Simulation summary

We ran DFT-HSE06 on interstitial Ru in Al4Sb3As in P-43m (an ordered alloy, with the pure elements as reservoirs) (remark: a lower state may be missing; a hybrid suits this metal reservoir poorly; not checked against measurements) and found that its midgap formation energy is 1.36 eV, its stable charge state q at midgap EF is 0.00 e, its E_form at the VBM (q = +2) is 0.45 eV, its E_form at the VBM (q = +1) is 0.73 eV and its E_form at the VBM (q = 0) is 1.36 eV.
We ran rev-vdW-DF2 with HSE06 band edges on vanadium (V, which isn't a vacancy) on B's site in BN in F-43m (with the pure elements as reservoirs) (remark: not converged with the cell's size; not checked against measurements) and found that its midgap formation energy is 6.36 eV and its stable charge state q at midgap EF is 0.00 e.
We ran rev-vdW-DF2 with HSE06 band edges on a substitutional gadolinium impurity at the aluminum site (Gd_Al) in magnesium aluminate spinel in No. 227 (using elemental reference phases for the atomic chemical potentials) (remark: not converged with the cell's size; the guest's 4f shell is frozen; not checked against measurements) and found that its midgap formation energy is 1.88 eV and its stable charge state q at midgap EF is 0.00 e.
When argon at an interstitial site (Arᵢ) in B-niobium pentoxide in No. 15 (using elemental reference phases for the atomic chemical potentials) is calculated with DFT-HSE06 (remark: a lower state may be missing; not checked against measurements), the midgap formation energy is 4.95 eV, the stable charge state q at midgap EF is 0.00 e, the E_form at the VBM (q = +4) is -1.31 eV and the E_form at the VBM (q = 0) is 4.95 eV.
We ran r2SCAN with HSE06 band edges on Fe on Ta's site in Aurivillius-phase SrBi2Ta2O9 in Cmc21 (with the pure elements as reservoirs) (remark: not checked against measurements) and found that its midgap formation energy is 7.11 eV and its stable charge state q at midgap EF is -2 e.
We ran rev-vdW-DF2 with HSE06 band edges on interstitial Fe in Al7BN8 in Cm (an ordered alloy, with the pure elements as reservoirs) (remark: a lower state may be missing; not checked against measurements) and found that its midgap formation energy is 3.53 eV and its stable charge state q at midgap EF is 0.00 e.
We ran r2SCAN with HSE06 band edges on tantalum at an interstitial site (Taᵢ) in cubic AlGa₃P₄ in No. 215 (ordered alloy, chemical potentials referenced to the elemental phases) (remark: a lower state may be missing; not checked against measurements) and found that its midgap formation energy is 3.99 eV and its stable charge state q at midgap EF is 1 e.
We ran DFT-HSE06 on nickel at an interstitial site (Niᵢ) in rhombohedral barium titanate in No. 160 (using elemental reference phases for the atomic chemical potentials) (remark: a lower state may be missing; a hybrid suits this metal reservoir poorly; not checked against measurements) and found that its midgap formation energy is 1.24 eV, its stable charge state q at midgap EF is 2 e, its E_form at the VBM (q = +3) is -3.69 eV, its E_form at the VBM (q = +2) is -2.92 eV, its E_form at the VBM (q = +1) is -0.11 eV and its E_form at the VBM (q = 0) is 3.61 eV.